With HSE06 ΔSCF on r2SCAN+rVV10 geometries, we obtain for a Cl atom (bonded to Al of the surface) of reacted HfCl4 (split into Cl3Hf (on Al and O) and Cl (on Al)) on bare a-Al<sub>2</sub>O<sub>3</sub> (coverage = 0.90/nm2) (remark: its lab check passed, but had no case like this; one small patch, and a learned potential made the glass; other products may be lower) a core-level Cl 2p3/2 binding energy (from the vacuum level of the adsorbate-free surface, calibrated to one measured line) of 204.24 eV.
Calculations on a Cl atom (in ClMoO2; bonded to Mo) of the adsorbed product of the step MoO2Cl2 → MoO2Cl* + Cl* on clean Ir(111) (coverage = 0.98/nm2) with RPBE ΔSCF on r2SCAN+rVV10 geometries (remark: its lab check passed, but had no case like this; the product may have lower forms) yield a core-level Cl 2p3/2 binding energy (from the Fermi level, calibrated to one measured line) of 198.49 eV.
With HSE06 ΔSCF on r2SCAN+rVV10 geometries, we obtain for a Cl atom (bonded to Si of the surface) of reacted BCl3 (split into CH3BCl2 (with CH3 from the slab, with no bond to the surface) and Cl (on Si)) on amorphous SiO<sub>2</sub> surface at a coverage of 4.1 Si-CH<sub>3</sub> groups per nm² (coverage = 0.69/nm2) (remark: its lab check passed, but had no case like this; one small patch, and a learned potential made the glass; other products may be lower) a core-level Cl 2p3/2 binding energy (from the vacuum level of the adsorbate-free surface, calibrated to one measured line) of 204.87 eV.
With HSE06 ΔSCF on r2SCAN+rVV10 geometries, we obtain for a Cl atom (in BCl2; bonded to B; one of 2 alike) of reacted BCl3 (split into BCl2 (on Si) and Cl (on Si)) on bare Si(100) in the p(2×2) buckled-dimer reconstruction (coverage = 0.85/nm2) (remark: its lab check passed, but had no case like this; other products may be lower) a core-level Cl 2p3/2 binding energy (from the vacuum level of the adsorbate-free surface, calibrated to one measured line) of 205.04 eV.